Calculated properties

Task: estimate the harmonic transition-state theory on r²SCAN+rVV10//rev-vdW-DF2 result for the conversion of adsorbed CH₃CH₂OH to adsorbed CH₃CH₂O plus adsorbed hydrogen on Ru(0001) covered beforehand by 0.6 p-cymene per nm² (1.59 nm² cell, cymene: p-cymene) (remark: the same calculation in rev-vdW-DF2 missed its lab check on clean surfaces' barriers; any barrier to entering the layer is left out).
Answer: log10 of the reactive sticking coefficient at 300 °C, neglecting site blocking by the layer 0.0